According to BEEF-vdW, Cu4MgCaSr2Sb4 (space group C2/m, no. 12) (remark: doubtful: it includes the strain energy of another functional's geometry) has an E_form of -0.54 eV/atom.